r²SCAN run on interface-adjacent O vacancy for o-Hf0.5Zr0.5O2(100) on a-SiO2, interface 2, 4.5 Å deep in orthorhombic Hf0.5Zr0.5O2, 1 bonds to Hf and 2 to Zr (remark: one site in one model; a metastable level in HSE06; the same calculation in HSE06 missed its lab check) finished: thermodynamic transition level (0/-1) with respect to the valence band maximum of orthorhombic Hf0.5Zr0.5O2 = 4.24 eV, thermodynamic transition level (-1/-2) with respect to the valence band maximum of orthorhombic Hf0.5Zr0.5O2 = 4.30 eV